1T'-molybdenum ditelluride, 2D sheet, 1L | LDA (remark: doubtful: the average over energy may be far from the value at the Fermi level itself, and can even change the other way) | density of states within about 0.2 eV of the Fermi level 0.236 states/eV per atom
Cd2ZnS2Se (I-4m2), (100) surface, 4.1 Å film | PBEsol | mean distance to the nearest neighbour 2.369 Å | distance between the film's outermost nuclei 4.216 Å | shortest distance between two atoms 2.236 Å
V2O5 (vanadium pentoxide) (No. 62), substitutional N impurity at the O site (site 2 of 4), 1/20 substitution | PBE | theoretical widest gap near the Fermi level 0.813 eV | theoretical gap between filled and empty levels 0.602 eV [measured: V2O5 (phase not stated): optical gap = 2.2 eV (undoped)]
Fe3Co2Pd (No. 65), (100) face, 4.0 Å slab | EAM (force field) | surface energy 1.67 J/m²
Hf3Zr2S9Se (Cm), I substituting for S (site 4 of 9), 1 in 18 | optB88-vdW (remark: doubtful: it includes the strain energy of another functional's geometry) | substitution energy 1.01 eV
ε-dititanium nitride, neutral missing N atom, Ti-rich case, periodic cell with 24 atoms | revPBE (remark: doubtful: it includes the strain energy of another functional's geometry) | formation energy 0.24 eV
Cd2SSe (No. 166) | revPBE (remark: doubtful: it includes the strain energy of another functional's geometry) | formation energy -0.44 eV per atom
ZrMoN2 (No. 156), neutral missing N atom, (0001) biaxial strain ε = -0.5% (indexed on the ordered crystal's axes), 36 atoms per cell, elemental reference states | PBEsol | formation energy 1.13 eV